formula	symmetry	theory	formation energy of a 5 nm particle, from slabs that a learned potential relaxed and DFT didn't [eV per atom]
Cu2HgSnTe4	I-42m	r²SCAN+rVV10, with faces that a learned potential relaxed and DFT didn't	-0.056